crystal, space group, case, theory, remark, result
3R-MoS2, R3m, "interstitial Cr, in the growth that favours it most, with chemical potentials relative to the elements of -0.43 eV for Cr", r²SCAN+rVV10 with HSE06 band edges, a lower state may be missing; not checked against measurements, "defect formation energy ΔHD,q (q = +2, EF = EV) 0.34 eV; defect formation energy ΔHD,q (q = +1, EF = EV) 0.58 eV; defect formation energy ΔHD,q (q = 0, EF = EV) 1.99 eV; ΔHf (EF = E_VBM + Eg/2) 1.29 eV"
scandium-doped wurtzite AlN (25% of cation sites), -, "(0001) film biaxially strained by -3%, one Al36Sc12N48 SQS, P reversal in 48 f.u., lowest path found, path unconstrained", HSE06 on r²SCAN+rVV10 geometries, -, calculated bandgap energy (at the transition state) 4.74 eV
Si_2O≡Si• defect near the interface of the La-doped HfO2/SiO2/Si(001) stack, -, "0.5 Å into the Si from interface 1, the upper (001) face of Si against SiO2, total charge 0, reaction: Si• + H2 → Si-H + H", LC-ωPBE, "one path at one site in one model; the released atom ends up bonded, not free; may include a change elsewhere in the stack; the same calculation in HSE06 missed its lab check", forward activation energy 0.91 eV
gaseous Ru(MeCp), -, name: (methylcyclopentadienyl)ruthenium, ωB97M-V//ωB97X-D3(BJ), -, Ru 4d character of the orbital vacated on vertical ionization 60 %; C 2p character of the orbital vacated on vertical ionization 35 %; hole-orbital weight outside the occupied free-atom shells (vertical ionization) 5 %; root-mean-square radius of the orbital emptied on vertical ionisation 1.7 Å
"Si0.5Ge0.5(100) fully covered by OH–Si–Ge–H dimers, with the adsorbates on alternating sides of the row", -, "etch step (*Ge)(*GeH)(*Si)Si(OH) + H2O(g) → (*GeH)(*Si)Si(OH)2 + *GeH (H2O breaking the Si-Ge back bond), target Si bound before the step to O at 1.66 Å, another Si at 2.36 Å and two Ge neighbours at 2.39 and 2.47 Å, 2.39 Å bond severed, in-plane cell area 1.22 nm²", HSE06-D3(BJ)//r²SCAN+rVV10, r2SCAN+rVV10 missed its lab check on barriers; one random arrangement of the alloy, activation energy Ea with respect to the adsorbed reactant state 1.61 eV; energy of the transition state with respect to the infinitely separated reactants 0.96 eV; reverse activation energy 1.10 eV
ferroelectric LiTaO3, R3c, interstitial Ti, DFT-r2SCAN, the guest may have taken a host atom's site, "Q_Bader(Ti), q = +4 2.35 e; Q_Bader(Ti), q = +3 2.08 e; Q_Bader(Ti), q = +1 1.76 e; Q_Bader(Ti), q = 0 1.68 e"
"H-terminated Si(100)-(2×1), one H per surface dimer atom", -, "reaction Si-H* + HfCp2Cl2 → Si-Cl* + HfH(C5H5)2Cl (HfCp2Cl2 = dichlorobis(cyclopentadienyl)hafnium), lateral cell area 1.18 nm², under 10 Pa of gas", transition-state theory on rev-vdW-DF2//r²SCAN+rVV10, this method missed its lab check on sticking probabilities, "log10 of the net rate per site in s⁻¹ at 150 °C, ignoring competing reactions -10.9; log10 of the net rate per site in s⁻¹ at 250 °C, ignoring competing reactions -9.1; log10 of the net rate per site in s⁻¹ at 350 °C, ignoring competing reactions -7.9; log10 of the net rate per site in s⁻¹ at 450 °C, ignoring competing reactions -7.0"
gaseous Pd(OAc)2, -, -, ωB97M-V//PBE0-D3(BJ), -, ground-state spin multiplicity (2S+1) 1
non-defect Al-O bond near the interface of a-Al2O3 covered by a-HfO2, -, "0.3 Å into the amorphous Al2O3 from interface 2, total charge 0, reaction: among the atoms of Al-O + H2, a step that breaks H-H and forms Hf-H, Hf-H and O-H", HISS, one path at one site in one model; a more direct path may be much lower; not checked against measurements, forward activation energy 1.42 eV; reverse activation energy 0.60 eV
a-InGaZnO4 cooled at a rate of 3 × 10¹² K/s, -, "In atom (bonded to 4 O; 3.23 Å from the defect) at interstitial H (charge -1; as H on metal; nearest metals Zn at 1.8 Å, Zn at 2.0 Å, Ga at 2.0 Å, Ga at 2.8 Å and Zn at 3.1 Å)", DFT-r2SCAN, "such values missed their lab check, which had only other elements; a learned potential made the glass; usually not the lowest form at this charge", ¹¹⁵In quadrupolar coupling constant C_Q -411 MHz; electric field gradient asymmetry parameter 0.14
gaseous CF3CH2CHF2, -, "name: 1,1,1,3,3-pentafluoropropane", ωB97M-V//ωB97X-D3(BJ), the ion is at best metastable, weight of C-centered 2p orbitals in the rearranged anion's excess-electron orbital 73 %; weight of F-centered 2p orbitals in the rearranged anion's excess-electron orbital 12 %; weight of H-centered 1s orbitals in the rearranged anion's excess-electron orbital 6 %; weight of C-centered 2s orbitals in the rearranged anion's excess-electron orbital 5 %; square root of the mean-square radius of the rearranged anion's excess-electron orbital 1.7 Å
anatase titania, -, "interstitial H (H_i) diffusion, path: the lowest for long-range travel within one plane, charge +1", DFT-r2SCAN, a rival form or path lies close; not checked against measurements, lowest eigenvalue of the saddle-point elastic dipole tensor relative to the orientation-averaged ground state (positive for lattice expansion) 0.3 eV; intermediate principal value of the saddle-point elastic dipole tensor relative to the orientation-averaged ground state (positive = expansive) 0.3 eV; largest principal value of the saddle-point elastic dipole tensor relative to the orientationally averaged ground-state dipole tensor (positive for lattice expansion) 3.4 eV